Relaxed structures from a DFT study of S on O's site next to S on O's site in HfO2 (P21/c)

They can include metastable forms and reference structures, such as a clean host or a free molecule. Learned potentials proposed many of the starting structures, and made any amorphous part.

A periodic cell (Hf48O94S2, charge +2), relaxed in HSE06:
144
Lattice="-4.2463 10.3485 -5.2284 4.2463 10.3485 5.2284 11.134 -5.1742 -5.2284" pbc="T T T"
Hf 7.653 7.705 -8.837
O 6.175 6.414 -7.942
O 6.63 3.837 -7.735
O 6.67 9.098 -7.733
O 8.459 1.728 -7.062
O 3.37 6.912 -7.013
O 8.446 7.003 -6.981
Hf -0.002 8.002 -6.771
Hf 5.051 2.799 -6.721
Hf 5.088 7.946 -6.728
Hf 7.319 0.184 -6.314
Hf 2.193 5.397 -6.304
Hf 7.346 5.366 -6.341
Hf 7.312 10.579 -6.29
O -0.957 9.741 -6.194
O 9.07 4.279 -6.084
O 4.004 9.535 -6.068
O 9.048 9.481 -6.093
O 9.059 -0.867 -6.042
O 3.918 4.317 -6.029
O 10.892 6.484 -5.375
O 10.794 11.597 -5.352
O 5.758 1.341 -5.34
O 10.878 1.33 -5.32
O 0.618 6.507 -5.315
O 5.755 6.485 -5.336
O 5.743 11.699 -5.325
O 1.332 8.955 -5.2
O 6.242 3.854 -5.13
O 6.241 9 -5.109
O 8.07 6.012 -4.45
O 8.055 0.869 -4.431
O 2.949 6.014 -4.405
O 2.875 11.149 -4.384
O 8.037 11.175 -4.411
Hf 9.809 4.966 -4.161
Hf 9.733 10.038 -4.172
Hf 0.134 10.266 -4.227
Hf 9.783 15.286 -4.155
Hf 9.749 -0.188 -4.144
Hf 4.685 4.962 -4.143
Hf 4.672 10.132 -4.119
S -1.515 8.426 -3.955
Hf 6.9 2.406 -3.726
Hf 12.023 2.374 -3.686
Hf 1.815 7.5 -3.684
Hf 6.88 7.516 -3.708
Hf 12.032 7.544 -3.696
S -2.225 10.34 -3.698
Hf 11.699 12.543 -3.713
Hf 6.88 12.719 -3.697
Hf 1.872 12.826 -3.686
O -1.603 13.648 -3.529
O 8.637 -1.733 -3.419
O 3.502 3.44 -3.428
O 8.644 3.459 -3.444
O 3.524 8.594 -3.426
O 8.607 8.565 -3.433
O 3.565 13.819 -3.408
O 8.621 13.772 -3.443
O 5.35 1.279 -2.752
O 10.445 1.248 -2.718
O 0.172 6.441 -2.708
O 5.318 6.424 -2.715
O 10.465 6.418 -2.736
O 10.303 11.49 -2.693
O 5.305 11.602 -2.715
O 0.332 11.668 -2.737
O 5.327 16.801 -2.716
O 5.842 -1.235 -2.549
O 0.674 3.929 -2.486
O 5.82 3.932 -2.514
O 10.95 3.922 -2.515
O 0.742 9.116 -2.512
O 5.812 9.091 -2.495
O 10.934 9.057 -2.521
O 0.666 14.293 -2.52
O 5.833 14.286 -2.495
O 12.727 1.744 -1.782
O 7.674 1.755 -1.833
O 2.5 6.899 -1.783
O 7.637 6.883 -1.807
O 12.787 6.897 -1.795
O 2.554 12.116 -1.773
O 7.586 12.085 -1.787
O 2.47 1.789 -1.71
O 2.489 17.3 -1.747
Hf 4.24 2.838 -1.556
Hf -0.877 2.79 -1.517
Hf 9.385 2.83 -1.534
Hf -0.883 7.915 -1.453
Hf 4.25 7.968 -1.517
Hf 9.355 7.965 -1.527
Hf -0.888 13.128 -1.543
Hf 4.276 13.157 -1.494
Hf 1.391 0.152 -1.162
Hf 6.563 0.231 -1.197
Hf 1.341 5.378 -1.072
Hf 6.47 5.388 -1.077
Hf 11.595 5.393 -1.097
Hf 6.455 10.548 -1.071
Hf 1.383 10.586 -1.074
Hf 1.329 15.73 -1.082
O 8.191 4.309 -0.797
O 13.32 4.343 -0.836
O 3.079 4.351 -0.825
O 3.085 9.494 -0.811
O 8.191 9.491 -0.815
O 3.061 14.683 -0.808
O 5.008 1.416 -0.179
O -0.033 1.336 -0.051
O 4.884 6.5 -0.094
O 10.023 6.512 -0.111
O 4.894 11.681 -0.086
O 0.207 3.879 0.128
O 5.376 3.871 0.112
O 10.513 3.855 0.108
O 0.245 8.998 0.099
O 5.375 9.003 0.121
O 10.499 9.014 0.096
O 0.218 14.148 0.085
O 5.357 14.192 0.136
O 0.149 19.256 0.071
O 2.042 5.995 0.847
O 7.202 6.026 0.828
O 12.344 6.049 0.804
O 2.07 11.197 0.82
O 7.182 11.198 0.853
O 1.951 16.295 0.869
Hf 3.797 4.963 1.08
Hf 8.959 4.991 1.081
Hf 3.804 10.132 1.084
Hf 8.923 10.142 1.085
Hf 3.762 15.303 1.097
Hf 6.035 7.537 1.531
Hf 11.151 7.557 1.521
Hf 6.015 12.729 1.547
O 2.631 8.607 1.795
O 7.77 8.591 1.785
O 2.64 13.764 1.814
O 4.447 6.436 2.511
O 4.461 11.585 2.524
O 4.954 9.098 2.722
Hf 3.327 7.958 3.677

A periodic cell (Hf48O94S2), relaxed in HSE06:
144
Lattice="-4.2463 10.3485 -5.2284 4.2463 10.3485 5.2284 11.134 -5.1742 -5.2284" pbc="T T T"
Hf 7.827 7.593 -8.979
O 6.237 6.391 -7.956
O 6.608 9.182 -7.793
O 6.649 3.864 -7.715
O 8.503 1.73 -7.011
O 3.396 6.884 -7.039
Hf 5.057 2.76 -6.761
Hf 0.003 7.98 -6.758
Hf 5.134 7.951 -6.782
S 9.463 10.023 -6.68
S 8.322 7.341 -6.49
Hf 7.141 10.662 -6.361
Hf 7.328 0.203 -6.316
Hf 2.214 5.385 -6.315
Hf 2.217 10.545 -6.324
Hf 7.208 5.213 -6.234
O 9.041 4.33 -6.052
O 3.941 9.467 -6.056
O 9.068 -0.859 -6.049
O 3.927 4.295 -6.029
O -1.188 9.486 -6.03
O 10.902 -3.811 -5.334
O 5.749 1.317 -5.35
O 10.88 1.33 -5.333
O 0.646 6.506 -5.34
O 5.691 6.475 -5.317
O 10.985 6.458 -5.331
O 0.649 11.672 -5.349
O 5.683 11.738 -5.32
O 10.981 11.791 -5.262
O 6.184 3.787 -5.091
O 1.125 9.008 -5.12
O 6.222 9.057 -5.142
O 8.029 0.827 -4.403
O 2.925 6.018 -4.399
O 2.951 11.176 -4.425
O 8.034 11.169 -4.442
O -2.225 11.135 -4.337
Hf 9.774 -0.207 -4.163
O 7.929 5.819 -4.225
Hf -0.449 10.121 -4.153
Hf 4.642 4.96 -4.107
Hf 9.766 4.968 -4.138
Hf 4.661 10.106 -4.132
Hf 9.818 10.193 -4.136
Hf 9.795 15.321 -4.141
Hf 6.929 7.532 -3.754
Hf 1.837 12.729 -3.768
Hf 6.879 2.348 -3.679
Hf 12.008 2.41 -3.691
Hf 1.765 7.542 -3.691
Hf 12.058 7.53 -3.687
Hf 6.878 12.723 -3.715
Hf 12.043 12.744 -3.682
O -1.428 13.545 -3.619
O 8.633 3.383 -3.459
O 8.659 8.621 -3.519
O 3.561 13.765 -3.466
O 8.62 -1.754 -3.448
O 3.482 3.442 -3.396
O -1.601 8.607 -3.418
O 3.49 8.613 -3.416
O 8.613 13.783 -3.447
O 0.288 11.555 -2.753
O 5.311 1.241 -2.725
O 10.378 1.296 -2.737
O 0.199 6.429 -2.713
O 5.316 6.432 -2.719
O 10.442 6.46 -2.747
O 5.314 11.585 -2.72
O 10.435 11.592 -2.722
O 5.327 16.775 -2.73
O 0.873 14.293 -2.561
O 5.819 -1.262 -2.511
O 0.692 3.93 -2.494
O 5.794 3.918 -2.498
O 10.88 3.987 -2.538
O 0.69 9.076 -2.496
O 5.815 9.075 -2.521
O 10.941 9.106 -2.518
O 5.82 14.265 -2.504
O 2.493 1.733 -1.76
O 7.608 1.743 -1.781
O 2.505 6.912 -1.784
O 12.758 6.92 -1.796
O 7.614 6.958 -1.81
O 2.499 12.091 -1.793
O 7.609 12.055 -1.83
O 2.544 17.25 -1.804
O 12.528 2.009 -1.709
Hf 9.358 7.983 -1.555
Hf -0.501 13.065 -1.569
Hf -0.88 2.808 -1.53
Hf 4.222 2.813 -1.497
Hf 9.329 2.849 -1.544
Hf 4.261 7.945 -1.53
Hf -0.891 7.97 -1.519
Hf 4.238 13.149 -1.523
Hf 1.318 0.203 -1.062
Hf 1.34 5.398 -1.073
Hf 6.449 5.407 -1.102
Hf 11.583 5.402 -1.094
Hf 1.405 10.5 -1.074
Hf 6.441 10.544 -1.093
Hf 1.35 15.784 -1.077
O 3.078 4.365 -0.808
O 8.185 4.355 -0.838
O 13.352 4.392 -0.838
O 3.107 9.471 -0.801
O 8.19 9.502 -0.837
O 3.077 14.677 -0.818
O 4.884 6.499 -0.101
O 10.008 6.52 -0.131
O 4.883 11.672 -0.107
O 5.388 3.848 0.09
O 0.259 3.853 0.105
O 10.498 3.865 0.095
O 0.232 9.007 0.098
O 5.394 9.009 0.113
O 10.486 9.011 0.097
O 0.305 14.166 0.121
O 5.374 14.177 0.114
O 0.231 19.405 0.133
O 7.208 6.047 0.798
O 12.306 6.029 0.809
O 2.107 11.182 0.833
O 7.194 11.218 0.802
O 2.094 16.389 0.825
O 2.036 6.019 0.873
Hf 3.774 4.95 1.139
Hf 8.931 4.977 1.075
Hf 3.827 10.126 1.11
Hf 8.916 10.135 1.075
Hf 3.805 15.308 1.085
Hf 6.035 7.546 1.524
Hf 11.143 7.548 1.52
Hf 6.019 12.716 1.542
O 2.633 8.598 1.79
O 7.751 8.641 1.814
O 2.643 13.788 1.8
O 4.504 6.49 2.498
O 4.451 11.607 2.514
O 4.916 9.106 2.747
Hf 3.308 7.982 3.712

A periodic cell (Hf48O94S2, charge -1, net moment 1 μB), relaxed in HSE06:
144
Lattice="-4.2463 10.3485 -5.2284 4.2463 10.3485 5.2284 11.134 -5.1742 -5.2284" pbc="T T T"
Hf 7.841 7.592 -8.979
O 6.227 6.391 -7.96
O 6.609 9.182 -7.796
O 6.652 3.866 -7.714
O 8.51 1.718 -7.016
O 3.4 6.882 -7.038
Hf 5.062 2.765 -6.759
Hf 5.145 7.947 -6.782
Hf -0.003 7.977 -6.756
S 9.476 10.004 -6.679
S 8.325 7.33 -6.5
Hf 7.159 10.661 -6.367
Hf 7.33 0.204 -6.316
Hf 2.214 5.388 -6.31
Hf 2.218 10.542 -6.328
Hf 7.21 5.217 -6.228
O 3.944 9.458 -6.061
O 9.064 -0.869 -6.045
O 3.925 4.297 -6.026
O 9.017 4.304 -6.034
O -1.189 9.481 -6.028
O 5.75 1.315 -5.351
O 0.654 11.67 -5.352
O 10.903 -3.814 -5.34
O 10.879 1.32 -5.337
O 0.642 6.509 -5.338
O 5.68 6.475 -5.312
O 5.691 11.735 -5.332
O 10.981 11.797 -5.261
O 10.841 6.393 -5.248
O 6.174 3.785 -5.087
O 1.126 9.009 -5.12
O 6.225 9.056 -5.141
O 2.969 11.183 -4.466
O 8.036 11.174 -4.45
O 8.028 0.82 -4.402
O 2.921 6.024 -4.394
O -2.225 11.13 -4.341
Hf 9.778 -0.21 -4.164
O 7.909 5.81 -4.209
Hf 4.64 4.964 -4.101
Hf 9.761 4.964 -4.118
Hf -0.442 10.12 -4.144
Hf 4.664 10.108 -4.137
Hf 9.817 10.192 -4.129
Hf 9.801 15.323 -4.142
Hf 1.853 12.721 -3.762
Hf 6.876 2.344 -3.68
Hf 12.008 2.409 -3.7
Hf 6.926 7.529 -3.749
Hf 12.038 7.53 -3.713
Hf 1.757 7.552 -3.681
Hf 6.887 12.726 -3.725
Hf 12.047 12.742 -3.68
O -1.426 13.543 -3.641
O 8.621 3.36 -3.451
O 8.652 8.62 -3.509
O 3.578 13.78 -3.488
O 8.62 -1.753 -3.446
O 3.482 3.442 -3.394
O -1.608 8.613 -3.412
O 3.486 8.62 -3.415
O 8.62 13.787 -3.447
O 0.294 11.556 -2.767
O 5.308 1.237 -2.725
O 10.384 1.294 -2.742
O 0.199 6.426 -2.713
O 5.31 6.433 -2.714
O 10.433 6.459 -2.706
O 5.353 11.585 -2.741
O 10.438 11.596 -2.72
O 5.326 16.776 -2.724
O 0.903 14.284 -2.559
O 5.815 -1.268 -2.51
O 0.69 3.926 -2.495
O 5.792 3.917 -2.496
O 10.88 3.982 -2.529
O 0.677 9.086 -2.496
O 5.81 9.077 -2.516
O 10.93 9.106 -2.5
O 5.838 14.272 -2.51
O 2.641 12.01 -1.907
O 2.494 1.731 -1.76
O 7.605 1.737 -1.786
O 2.498 6.917 -1.78
O 12.763 6.911 -1.809
O 7.608 6.964 -1.803
O 7.622 12.056 -1.832
O 2.543 17.239 -1.807
O 12.534 2.007 -1.713
Hf -0.886 2.803 -1.538
Hf 4.223 2.814 -1.492
Hf 9.324 2.845 -1.545
Hf -0.884 7.982 -1.511
Hf 4.241 7.97 -1.52
Hf 9.359 7.981 -1.548
Hf -0.467 13.037 -1.522
Hf 4.252 13.147 -1.548
Hf 1.319 0.201 -1.065
Hf 1.34 5.396 -1.073
Hf 6.441 5.412 -1.1
Hf 11.583 5.407 -1.095
Hf 6.445 10.549 -1.098
Hf 1.372 10.598 -1.056
Hf 1.344 15.771 -1.077
O 3.083 4.369 -0.815
O 8.188 4.364 -0.849
O 13.351 4.389 -0.837
O 3.098 9.488 -0.796
O 8.189 9.505 -0.832
O 3.07 14.654 -0.815
O 4.881 6.509 -0.098
O 10.011 6.525 -0.116
O 4.897 11.68 -0.113
O 0.259 3.85 0.103
O 5.39 3.851 0.089
O 10.499 3.866 0.093
O 0.218 8.992 0.107
O 5.397 9.015 0.116
O 10.483 9.011 0.106
O 5.382 14.185 0.118
O 0.234 19.406 0.133
O 0.279 14.205 0.171
O 12.31 6.033 0.806
O 7.21 6.053 0.794
O 2.104 11.198 0.83
O 7.199 11.222 0.801
O 2.101 16.394 0.817
O 2.037 6.016 0.872
Hf 3.776 4.935 1.15
Hf 8.937 4.985 1.069
Hf 3.817 10.126 1.092
Hf 8.914 10.132 1.076
Hf 3.804 15.301 1.083
Hf 6.028 7.544 1.523
Hf 11.145 7.548 1.526
Hf 6.018 12.717 1.539
O 2.631 8.6 1.79
O 7.746 8.641 1.816
O 2.635 13.792 1.8
O 4.502 6.485 2.5
O 4.452 11.606 2.506
O 4.915 9.103 2.745
Hf 3.309 7.981 3.712

A periodic cell (Hf48O94S2, charge +2), relaxed in DD-r2SCAN (22% exact exchange):
144
Lattice="-4.2408 10.328 -5.2028 4.2408 10.328 5.2028 11.0645 -5.164 -5.2028" pbc="T T T"
Hf 7.592 7.689 -8.802
O 6.118 6.402 -7.903
O 6.579 3.836 -7.703
O 6.62 9.084 -7.703
O 8.387 1.741 -7.015
O 3.318 6.921 -6.963
O 8.372 7.005 -6.929
Hf 5.007 2.792 -6.691
Hf 5.044 7.93 -6.698
Hf -0.022 7.982 -6.742
Hf 7.263 0.182 -6.286
Hf 2.162 5.384 -6.278
Hf 7.288 5.354 -6.311
Hf 7.255 10.555 -6.263
O -0.957 9.733 -6.192
O 9.019 4.29 -6.068
O 3.982 9.54 -6.062
O 8.998 9.483 -6.083
O 9.012 -0.844 -6.033
O 3.895 4.331 -6.022
O 11.018 -3.832 -5.255
O 5.709 1.342 -5.313
O 10.803 1.33 -5.291
O 0.593 6.497 -5.289
O 5.705 6.476 -5.309
O 10.817 6.475 -5.343
O 10.719 11.579 -5.325
O 5.69 11.678 -5.296
O 1.315 8.932 -5.187
O 6.201 3.845 -5.112
O 6.198 8.982 -5.092
O 7.985 0.844 -4.39
O 2.905 5.978 -4.367
O 8.002 5.981 -4.41
O 7.969 11.133 -4.375
O 2.817 11.094 -4.34
Hf 9.673 10.023 -4.154
Hf 0.139 10.249 -4.207
Hf 9.692 -0.186 -4.124
Hf 4.651 4.956 -4.124
Hf 9.748 4.961 -4.141
Hf 4.634 10.116 -4.102
Hf 9.725 15.262 -4.14
S -1.52 8.423 -3.943
Hf 6.854 2.405 -3.711
Hf 11.952 2.373 -3.672
Hf 1.795 7.486 -3.671
Hf 6.833 7.507 -3.693
Hf 11.96 7.534 -3.682
S -2.218 10.333 -3.699
Hf 11.627 12.524 -3.697
Hf 6.833 12.697 -3.684
Hf 1.848 12.807 -3.672
O -1.594 13.602 -3.53
O 8.599 -1.752 -3.424
O 3.488 3.413 -3.433
O 8.606 3.429 -3.448
O 8.57 8.528 -3.438
O 3.513 8.553 -3.433
O 8.585 13.722 -3.45
O 3.557 13.762 -3.421
O 10.378 1.245 -2.702
O 5.31 1.275 -2.739
O 0.156 6.429 -2.694
O 5.278 6.409 -2.7
O 10.398 6.406 -2.719
O 10.24 11.469 -2.678
O 0.319 11.643 -2.717
O 5.264 11.576 -2.699
O 5.288 16.765 -2.702
O 5.812 -1.23 -2.546
O 0.668 3.925 -2.483
O 5.789 3.926 -2.509
O 10.893 3.918 -2.512
O 10.877 9.045 -2.517
O 0.743 9.099 -2.505
O 5.781 9.076 -2.492
O 0.661 14.265 -2.516
O 5.802 14.261 -2.491
O 7.612 1.777 -1.804
O 12.643 1.762 -1.758
O 2.467 6.906 -1.759
O 7.576 6.896 -1.78
O 12.703 6.907 -1.771
O 7.528 12.083 -1.763
O 2.44 1.804 -1.691
O 2.521 12.115 -1.748
O 2.458 17.284 -1.729
Hf 4.214 2.829 -1.551
Hf -0.876 2.781 -1.512
Hf 9.336 2.822 -1.529
Hf 4.225 7.949 -1.512
Hf 9.305 7.948 -1.522
Hf -0.889 13.099 -1.537
Hf 4.251 13.128 -1.49
Hf -0.883 7.9 -1.446
Hf 1.383 0.15 -1.165
Hf 6.525 0.228 -1.2
Hf 1.328 5.365 -1.071
Hf 6.433 5.375 -1.076
Hf 11.532 5.381 -1.096
Hf 6.418 10.524 -1.071
Hf 1.372 10.563 -1.07
Hf 1.317 15.698 -1.081
O 13.267 4.357 -0.856
O 8.165 4.326 -0.818
O 3.073 4.361 -0.841
O 3.083 9.498 -0.829
O 8.162 9.496 -0.834
O 3.057 14.675 -0.827
O 4.982 1.421 -0.18
O 4.852 6.49 -0.091
O 9.967 6.502 -0.109
O 4.864 11.661 -0.085
O 10.468 3.845 0.098
O 0.212 3.867 0.119
O 5.354 3.864 0.103
O 0.251 8.981 0.091
O 5.355 8.983 0.11
O 10.452 8.994 0.087
O 0.223 14.122 0.076
O 5.336 14.164 0.126
O 0.154 19.22 0.061
O 7.153 5.99 0.84
O 12.269 6.015 0.815
O 2.048 11.155 0.833
O 2.019 5.963 0.858
O 7.133 11.155 0.864
O 1.935 16.256 0.873
Hf 3.78 4.957 1.073
Hf 8.918 4.984 1.073
Hf 3.79 10.115 1.076
Hf 8.881 10.126 1.077
Hf 3.747 15.278 1.088
Hf 6.008 7.524 1.518
Hf 11.099 7.545 1.509
Hf 5.987 12.708 1.534
O 2.636 8.57 1.763
O 7.752 8.552 1.752
O 2.645 13.72 1.783
O 4.426 6.42 2.501
O 4.441 11.561 2.513
O 4.942 9.081 2.696
Hf 3.321 7.941 3.656

A periodic cell (Hf48O94S2), relaxed in DD-r2SCAN (22% exact exchange):
144
Lattice="-4.2408 10.328 -5.2028 4.2408 10.328 5.2028 11.0645 -5.164 -5.2028" pbc="T T T"
Hf 7.766 7.583 -8.937
O 6.179 6.378 -7.912
O 6.561 9.164 -7.76
O 6.601 3.86 -7.684
O 8.43 1.747 -6.961
O 3.347 6.892 -6.988
Hf 5.017 2.753 -6.728
Hf 5.091 7.933 -6.749
Hf -0.011 7.964 -6.725
S 9.397 10.003 -6.656
S 8.266 7.324 -6.452
Hf 7.275 0.203 -6.286
Hf 2.185 5.373 -6.286
Hf 2.189 10.524 -6.295
Hf 7.086 10.638 -6.328
Hf 7.156 5.202 -6.208
O 9.021 -0.835 -6.037
O 3.906 4.308 -6.018
O 8.99 4.338 -6.035
O -1.184 9.489 -6.017
O 3.921 9.473 -6.047
O 10.83 -3.8 -5.303
O 5.703 1.318 -5.319
O 10.808 1.332 -5.302
O 10.915 6.449 -5.3
O 0.624 6.498 -5.309
O 5.646 6.467 -5.288
O 0.628 11.653 -5.32
O 5.635 11.718 -5.289
O 10.907 11.768 -5.234
O 6.144 3.778 -5.072
O 1.113 8.991 -5.1
O 6.181 9.04 -5.12
O 7.965 0.807 -4.363
O 2.886 5.989 -4.361
O 2.911 11.136 -4.386
O 7.974 11.135 -4.407
O -2.235 11.1 -4.301
O 7.867 5.796 -4.187
Hf 9.718 -0.202 -4.143
Hf 4.61 4.954 -4.086
Hf 9.708 4.965 -4.118
Hf -0.456 10.108 -4.133
Hf 4.629 10.092 -4.11
Hf 9.762 10.176 -4.115
Hf 9.739 15.295 -4.121
Hf 1.819 12.709 -3.754
Hf 6.836 2.349 -3.662
Hf 11.938 2.409 -3.674
Hf 1.746 7.532 -3.675
Hf 6.886 7.523 -3.737
Hf 11.99 7.52 -3.669
Hf 6.835 12.704 -3.699
Hf 11.975 12.723 -3.666
O -1.42 13.511 -3.622
O 8.585 -1.77 -3.452
O 8.596 3.361 -3.459
O 8.618 8.593 -3.511
O 3.549 13.721 -3.467
O 3.471 3.417 -3.398
O -1.589 8.574 -3.419
O 3.479 8.578 -3.418
O 8.576 13.739 -3.448
O 5.273 1.24 -2.707
O 10.317 1.292 -2.719
O 0.187 6.417 -2.696
O 5.279 6.419 -2.703
O 10.379 6.448 -2.729
O 0.278 11.531 -2.737
O 5.275 11.561 -2.702
O 10.372 11.569 -2.704
O 5.29 16.743 -2.712
O 0.868 14.271 -2.555
O 5.793 -1.254 -2.504
O 0.689 3.925 -2.488
O 5.766 3.914 -2.492
O 10.828 3.983 -2.532
O 0.686 9.062 -2.49
O 5.787 9.06 -2.513
O 10.888 9.091 -2.511
O 5.791 14.241 -2.498
O 7.554 1.764 -1.755
O 2.476 6.921 -1.761
O 12.679 6.928 -1.769
O 7.561 6.964 -1.786
O 2.467 12.091 -1.767
O 7.555 12.052 -1.806
O 2.517 17.238 -1.778
O 2.464 1.75 -1.735
O 12.455 2.017 -1.687
Hf -0.497 13.04 -1.562
Hf -0.876 2.802 -1.522
Hf 4.199 2.806 -1.489
Hf 9.282 2.843 -1.536
Hf 4.238 7.929 -1.522
Hf -0.889 7.953 -1.511
Hf 9.311 7.967 -1.545
Hf 4.216 13.121 -1.515
Hf 1.31 0.201 -1.059
Hf 1.332 5.388 -1.071
Hf 6.416 5.395 -1.099
Hf 11.525 5.389 -1.091
Hf 1.395 10.478 -1.071
Hf 6.408 10.522 -1.089
Hf 1.344 15.753 -1.074
O 8.159 4.368 -0.853
O 13.3 4.403 -0.853
O 3.076 4.377 -0.823
O 3.107 9.476 -0.816
O 8.162 9.504 -0.848
O 3.076 14.669 -0.832
O 4.856 6.489 -0.097
O 9.956 6.51 -0.125
O 4.854 11.654 -0.102
O 0.265 3.846 0.098
O 5.37 3.841 0.083
O 10.454 3.857 0.088
O 0.239 8.99 0.092
O 5.375 8.99 0.108
O 10.442 8.993 0.091
O 0.313 14.139 0.115
O 5.356 14.149 0.107
O 0.238 19.364 0.126
O 7.165 6.018 0.809
O 12.237 5.997 0.821
O 2.088 11.142 0.847
O 7.149 11.178 0.814
O 2.074 16.339 0.838
O 2.02 5.996 0.877
Hf 3.763 4.948 1.13
Hf 8.894 4.973 1.07
Hf 3.814 10.11 1.105
Hf 8.879 10.121 1.07
Hf 3.794 15.283 1.08
Hf 6.012 7.537 1.515
Hf 11.094 7.538 1.51
Hf 5.994 12.696 1.533
O 2.638 8.563 1.765
O 7.736 8.606 1.788
O 2.652 13.743 1.774
O 4.49 6.48 2.488
O 4.432 11.583 2.506
O 4.909 9.09 2.727
Hf 3.306 7.963 3.694

A periodic cell (Hf48O94S2, charge -1, net moment 1 μB), relaxed in DD-r2SCAN (22% exact exchange):
144
Lattice="-4.2408 10.328 -5.2028 4.2408 10.328 5.2028 11.0645 -5.164 -5.2028" pbc="T T T"
Hf 7.777 7.582 -8.933
O 6.166 6.377 -7.912
O 6.56 9.164 -7.759
O 6.602 3.862 -7.679
O 8.434 1.735 -6.962
O 3.348 6.891 -6.984
Hf 5.019 2.759 -6.722
Hf 5.099 7.93 -6.746
Hf -0.021 7.961 -6.719
S 9.409 9.985 -6.652
S 8.265 7.313 -6.458
Hf 7.274 0.203 -6.281
Hf 2.183 5.377 -6.277
Hf 2.188 10.521 -6.298
Hf 7.102 10.637 -6.332
Hf 7.155 5.206 -6.198
O 9.014 -0.844 -6.029
O 3.901 4.31 -6.012
O 8.962 4.311 -6.012
O -1.189 9.484 -6.013
O 3.921 9.463 -6.049
O 10.829 -3.802 -5.305
O 5.701 1.316 -5.316
O 10.805 1.323 -5.302
O 0.617 6.5 -5.304
O 5.632 6.467 -5.279
O 0.629 11.651 -5.32
O 5.641 11.715 -5.298
O 10.766 6.384 -5.209
O 10.905 11.774 -5.228
O 6.132 3.776 -5.064
O 1.11 8.992 -5.097
O 6.182 9.04 -5.116
O 7.961 0.8 -4.358
O 2.88 5.996 -4.353
O 2.928 11.144 -4.429
O 7.974 11.139 -4.412
O -2.238 11.095 -4.303
O 7.843 5.787 -4.166
Hf 9.718 -0.205 -4.14
Hf 4.605 4.959 -4.077
Hf 9.696 4.959 -4.091
Hf -0.452 10.107 -4.121
Hf 4.629 10.094 -4.113
Hf 9.758 10.174 -4.104
Hf 9.742 15.297 -4.119
Hf 6.828 2.346 -3.659
Hf 11.935 2.41 -3.679
Hf 1.735 7.543 -3.661
Hf 6.879 7.52 -3.728
Hf 11.965 7.521 -3.688
Hf 1.834 12.699 -3.747
Hf 6.842 12.706 -3.706
Hf 11.976 12.721 -3.66
O -1.422 13.51 -3.644
O 8.609 8.592 -3.497
O 3.564 13.736 -3.488
O 8.582 -1.77 -3.447
O 8.582 3.335 -3.448
O 3.468 3.417 -3.392
O -1.599 8.581 -3.408
O 3.47 8.588 -3.412
O 8.581 13.742 -3.444
O 5.266 1.236 -2.704
O 10.32 1.29 -2.72
O 0.183 6.413 -2.692
O 5.269 6.421 -2.694
O 10.368 6.445 -2.683
O 0.282 11.532 -2.75
O 5.315 11.562 -2.721
O 10.373 11.572 -2.698
O 5.286 16.743 -2.702
O 5.785 -1.261 -2.5
O 0.684 3.922 -2.486
O 5.761 3.912 -2.486
O 10.824 3.977 -2.518
O 0.67 9.073 -2.484
O 5.778 9.062 -2.506
O 10.875 9.092 -2.488
O 5.807 14.249 -2.5
O 0.896 14.26 -2.548
O 2.622 11.995 -1.892
O 7.547 1.758 -1.755
O 2.467 6.925 -1.754
O 12.681 6.919 -1.778
O 7.552 6.971 -1.775
O 7.565 12.054 -1.803
O 2.514 17.224 -1.779
O 2.462 1.749 -1.732
O 12.458 2.016 -1.687
Hf -0.886 2.797 -1.526
Hf 4.197 2.807 -1.48
Hf 9.274 2.838 -1.533
Hf -0.884 7.967 -1.498
Hf 4.215 7.954 -1.508
Hf 9.308 7.964 -1.534
Hf -0.464 13.009 -1.51
Hf 4.231 13.119 -1.539
Hf 1.307 0.2 -1.058
Hf 1.329 5.386 -1.067
Hf 6.406 5.4 -1.095
Hf 11.522 5.393 -1.087
Hf 6.409 10.526 -1.091
Hf 1.335 15.739 -1.07
Hf 1.358 10.582 -1.048
O 8.16 4.379 -0.861
O 3.078 4.383 -0.827
O 13.296 4.4 -0.848
O 3.089 9.487 -0.802
O 8.158 9.507 -0.84
O 3.064 14.64 -0.823
O 4.85 6.499 -0.09
O 9.956 6.516 -0.107
O 4.867 11.661 -0.105
O 0.262 3.844 0.099
O 5.369 3.845 0.086
O 10.452 3.858 0.091
O 0.221 8.977 0.107
O 5.374 8.998 0.114
O 10.437 8.993 0.104
O 5.362 14.157 0.115
O 0.238 19.365 0.129
O 0.285 14.18 0.171
O 7.164 6.025 0.808
O 12.238 6 0.823
O 2.085 11.167 0.843
O 7.152 11.182 0.818
O 2.08 16.346 0.832
O 2.02 5.996 0.879
Hf 3.763 4.934 1.145
Hf 8.897 4.981 1.067
Hf 3.801 10.11 1.091
Hf 8.875 10.117 1.076
Hf 3.79 15.275 1.082
Hf 6.002 7.535 1.518
Hf 11.093 7.538 1.52
Hf 5.99 12.697 1.533
O 2.632 8.57 1.772
O 7.727 8.607 1.794
O 2.638 13.75 1.781
O 4.485 6.475 2.494
O 4.431 11.583 2.502
O 4.905 9.088 2.728
Hf 3.303 7.962 3.698
